DFT results

According to hybrid DFT (HSE06), a Ga vacancy near the SiO₂/GaN(1-100) interface (3.4-Å depth into GaN relative to interface 2, bonded to 4 N atoms) (remark: one site in one model; this method missed its lab check) has a disproportionation energy U_eff for 2 D^q → D^(q+1) + D^(q−1), q = -1 of 0.38 eV and a disproportionation energy U_eff for 2 D^q → D^(q+1) + D^(q−1), q = -2 of 0.65 eV.

At the DFT (r2SCAN) level, Co on Si's site near the interface of pseudomorphic Si0.75Ge0.25 on Si(001) (2.1-Å depth into Si₀.₇₅Ge₀.₂₅ relative to interface 1, bonded to 4 Si atoms) (remark: one site in one model) shows a disproportionation energy U_eff for 2 D^q → D^(q+1) + D^(q−1), q = -1 of 0.37 eV.

According to hybrid DFT (HSE06), carbon interstitial near the interface of nitrided SiO₂ on polar 4H-SiC surfaces (5.5 Å into the amorphous SiO2 from interface 1, the Si face, (0001), of 4H-SiC against nitrided SiO2, bonded to 1 O + 1 Si at charge +2, bonded to 1 O + 2 Si at charge -1) (remark: one site in one model; includes a wider rearrangement of the stack; this method missed its lab check) has a disproportionation energy U_eff for 2 D^q → D^(q+1) + D^(q−1), q = +1 of -0.73 eV.

At the hybrid DFT (HSE06) level, interstitial H near the interface of HfSiO4 on Si(001) (0.2 Å into the amorphous HfSiO4 from interface 1, the upper (001) face of Si against HfSiO4, bonded to 1 Si at charge +1, bonded to 1 Si at charge -1) (remark: one site in one model; its rebonding leaves an atom further out short of a bond; not converged with the cell's size; its depth differs with its charge; this method missed its lab check) shows a disproportionation energy U_eff for 2 D^q → D^(q+1) + D^(q−1), q = 0 of -1.57 eV.

At the hybrid DFT (HSE06) level, V_As near the interface of coherently strained Al₀.₂₅Ga₀.₇₅As on GaAs(001) (5.0 Å deep in Al₀.₂₅Ga₀.₇₅As from interface 1, site coordinated by 1 Al and 3 Ga) (remark: one site in one model; the defect moves or rebonds away from this site; includes a wider rearrangement of the stack; not converged with the cell's size; this method missed its lab check) shows a disproportionation energy U_eff for 2 D^q → D^(q+1) + D^(q−1), q = -2 of -0.22 eV.

At the hybrid DFT (HSE06) level, HfO₂/GaAs(110) interface with a nearby arsenic vacancy (distance into GaAs from interface 1 of 7.1 Å, interface 1 being the upper (110) face of GaAs against HfO₂, neighbours 4 Ga) (remark: one site in one model; the defect moves or rebonds away from this site; this method missed its lab check) shows a disproportionation energy U_eff for 2 D^q → D^(q+1) + D^(q−1), q = -1 of 0.77 eV and a disproportionation energy U_eff for 2 D^q → D^(q+1) + D^(q−1), q = -2 of -0.60 eV.

According to DFT (r2SCAN), a vacant Al site near the interface of SiO₂ on both polar faces of Al₀.₂₅Ga₀.₇₅N (site 3.1 Å inside Al₀.₂₅Ga₀.₇₅N from interface 1, where the metal face (0001) of Al₀.₂₅Ga₀.₇₅N meets SiO₂, with 4 N nearest neighbours) (remark: one site in one model; the defect moves or rebonds away from this site; a broken-symmetry spin state; the same calculation in HSE06 missed its lab check) has a disproportionation energy U_eff for 2 D^q → D^(q+1) + D^(q−1), q = +1 of 0.31 eV.

At the TASK level, N on O's site near the interface of SiO2 on Si3N4 (5.2 Å into the amorphous SiO2 from interface 2, at a site bonded to 2 Si) (remark: one site in one model; not converged with the cell's size; the same calculation in HSE06 missed its lab check) shows a disproportionation energy U_eff for 2 D^q → D^(q+1) + D^(q−1), q = 0 of 1.98 eV.

According to TASK, Ga on Si's site near the interface of amorphous SiO2 on amorphous InGaZnO4 (model 2) (2.8 Å into the amorphous SiO2 from interface 1, at a site bonded to 4 O) (remark: one site in one model; involves a charge at which the stack's own anions bond to each other; the same calculation in HSE06 missed its lab check) has a disproportionation energy U_eff for 2 D^q → D^(q+1) + D^(q−1), q = 0 of 0.10 eV.

According to TASK, interstitial H near the interface of Si₃N₄ on the polar faces of GaN (a-Si₃N₄ on Ga-face GaN(0001), interface 1, 2.7 Å into the a-Si₃N₄, 1 N neighbours for q = +2, 1 Si for q = -1) (remark: one site in one model; the defect moves or rebonds away from this site; the H stays a proton, with its electrons on the stack's own atoms; its depth differs with its charge; the same calculation in HSE06 missed its lab check) has a disproportionation energy U_eff for 2 D^q → D^(q+1) + D^(q−1), q = 0 of -0.82 eV.

At the HISS level, interstitial H near the interface of GeO2 on Ge(111) (5.8 Å into the amorphous GeO2 from interface 1, bonded to 1 O at charge +1, bonded to 1 O at charge -1) (remark: one site in one model; includes a wider rearrangement of the stack; the H stays a proton, with its electrons on the stack's own atoms; its depth differs with its charge; the same calculation in HSE06 missed its lab check) shows a disproportionation energy U_eff for 2 D^q → D^(q+1) + D^(q−1), q = 0 of -0.89 eV.

According to TASK, O_i point defect near the interface of a-HfO₂ on a-InGaZnO₄ (1.1 Å into the amorphous HfO2 from interface 2, bonded to 1 Hf + 1 O + 1 Zn at charge +2, bonded to 3 Hf at charge -2) (remark: one site in one model; its depth differs with its charge; the same calculation in HSE06 missed its lab check) has a disproportionation energy U_eff for 2 D^q → D^(q+1) + D^(q−1), q = +1 of -0.67 eV and a disproportionation energy U_eff for 2 D^q → D^(q+1) + D^(q−1), q = 0 of 2.00 eV.